Simulation summary

1. short-circuited SrIrO3/BaTiO3/SrIrO3 (001) capacitor with a tetragonal P4mm film and SrO-terminated electrodes, 17 cation planes thick, ending in TiO2, cubic perovskite SrIrO3 strained to fit the film, abrupt single-domain model, at the interface that the polarization points away from: r²SCAN+rVV10 (remark: not checked against measurements) areal density of contacts from the film's Ti to the electrode's Sr 25.4 per nm², shortest length of contacts from the film's Ti to the electrode's Sr 3.40 Å, mean length of contacts from the film's Ti to the electrode's Sr 3.40 Å, areal density of contacts from the film's Ba to the electrode's Sr 6.4 per nm², shortest length of contacts from the film's Ba to the electrode's Sr 3.89 Å, mean length of contacts from the film's Ba to the electrode's Sr 3.89 Å